Simulation summary

Crystal	Case	Theory	Local moment on the V atom (charge -1, in its PAW sphere) [μB]
cubic scandium(III) oxide	vanadium atom occupying a scandium lattice site, 24d Wyckoff site with 6 oxygen neighbors, average site–O distance 2.12 Å	r2SCAN	2.49